Calculated properties

| crystal | case | functional | remark | result |
|---|---|---|---|---|
| reaction CH3CH2I* → CH3CHI* + H* on Ru(0001) precovered with 0.6 p-cymene per nm² | 1.59 nm² cell, cymene: p-cymene | rev-vdW-DF2 | this method missed its lab check on clean surfaces' barriers; any barrier to entering the layer is left out; only an estimate, as no saddle converged; further bonds break past the saddle; the top lies below the separated reactants or products | apparent activation barrier, referenced to the gas-phase reactant -0.92 eV |
| reaction Mo(CH2CHCH2)Cp(CO)2* → Mo(CH2CHCH2)Cp(CO)* + CO* on Mo(110) precovered with 4.6 O per nm² | slab area 1.75 × 10⁻¹⁴ cm² per cell | optB88-vdW//rev-vdW-DF2 | the same calculation in rev-vdW-DF2 missed its lab check on clean surfaces' barriers; any barrier to entering the layer is left out | apparent activation barrier, referenced to the gas-phase reactant -4.07 eV |
| the reaction Ir(hfac)(CO)2* → Ir(CO)2* + hfac* on Ir(111) precovered with 7.4 Si per nm² | 1.61 nm² cell, hfac: hexafluoroacetylacetonate | r2SCAN+rVV10//rev-vdW-DF2 | the same calculation in rev-vdW-DF2 missed its lab check on clean surfaces' barriers; only an estimate, as no saddle converged | apparent activation barrier, referenced to the gas-phase reactant -3.00 eV |
| the reaction Rh(cod)(Cp)* → Rh(cod)* + (Cp)* on Rh(211) precovered with 11.2 H per nm² | 1.78 nm² cell, cod: 1,5-cyclooctadiene | rev-vdW-DF2 | this method missed its lab check on clean surfaces' barriers; the barrier may be too high, as the path starts above the reactants' lowest state | apparent activation barrier, referenced to the gas-phase reactant -1.55 eV; transition-state energy relative to that on the clean surface, both referenced to the gas phase 1.38 eV |